Crystal & System & Functional & Remark & Shift of the onset of the O K-edge absorption (relative to the same atom without the defect) [eV] & Shift of the centroid of the O K-edge absorption (relative to the same atom without the defect) [eV] \\
\hline
InGaZnO$_{4}$ with an amorphous structure & O atom (neighbours Ga at 1.85 Å (which has 4 O), Ga at 1.98 Å (5 O), In at 2.25 Å (5 O); 2.39 Å from the defect) at an O vacancy (charge +2; the missing O was bonded to 2 Ga and 1 Zn; nearest metals Zn at 2.1 Å, Ga at 2.4 Å, Zn at 2.9 Å, Ga at 2.9 Å and In at 3.1 Å) & r2SCAN with a full core hole & such values missed their lab check; a learned potential made the glass & -0.08 & -0.66 \\